Computed values

1. otherwise H-covered Si(001)-2×1, band of the Ge-H stretch of GeH bonded to Ge and two Si (one mode per cell) at the reacting site after the step SiH3CH3(g) → SiH2CH3* + H* (at the two atoms of one dimer (bare Ge and bare Ge)), 2.4 nm² cell: r²SCAN+rVV10 (remark: not checked against measurements; this method's intensities are noisy on Si and Ge, and weak ones by twofold or more; the product may have lower forms) infrared intensity (per cell, field normal to the surface) 24 km/mol
2. atomic Cl adsorbed on bare anatase TiO2(001), at an adsorbate coverage of 0.78 per square nanometre: RPBE-D3//r²SCAN+rVV10 (remark: not checked against measurements; the real surface's reconstruction is left out; a bond of the surface opens) adsorption energy (negative if bound) -1.33 eV, adsorption energy (against half a free Cl2 molecule) -0.03 eV
3. the gas-phase dissociation nBu⁺ (rearranged) → C2H5⁺ + C2H4, parent molecule: butyl radical: ωB97M-V//ωB97X-D3(BJ) (remark: not checked against measurements) dissociation energy at 0 K 1.99 eV
4. a-Al₂O₃ on a-In₃GaZn₂O₈, O atom (bonded to 3 Al at 1.79 to 1.82 Å; 5.3 Å into the amorphous Al2O3 from the interface) in a stack: HSE (remark: one small model of the interface) intrinsic-atomic-orbital (IAO) charge of O (ground state) -0.89 e
5. 4-atom Sn cluster on the hydroxylated α-Al₂O₃(0001) surface (bridging OH density 15.3 nm⁻²), most stable isomer lying flat on the surface: r²SCAN+rVV10 (remark: the flat form isn't level) shortest Sn-Sn distance within the cluster 2.76 Å, shortest distance to a surface O atom 2.42 Å, net Bader charge on the cluster 0.09 e, net Hirshfeld spin moment on the cluster 0.0 μB, adhesion energy against the free cluster frozen in this shape (positive if bound) 1.43 eV
6. gas-phase dissociative electron attachment e⁻ + SiCl(NMe2) → SiCl⁻ + NMe2: B2GP-PLYP-D3(BJ)//ωB97X-D3(BJ) (remark: not checked against measurements) thermochemical threshold energy at 0 K 2.89 eV
7. MoO₂Cl₂* + AlH₂* → AlH₂Cl* + MoO₂Cl* on Mo(110): rev-vdW-DF2 (remark: this method missed its lab check; close to its periodic image, so may depend on the cell's size; only an estimate, as no saddle converged) activation barrier from the separately adsorbed reactants 0.54 eV
8. Mo((CH₃)₃CN)(NH₂)* → Mo(NH₂)* + (CH₃)₃CN* on the Mo/N-terminated β-Mo₂N(001) surface: RPBE//rev-vdW-DF2 (remark: the program warned about an electronic state) activation barrier from the adsorbed reactant 1.71 eV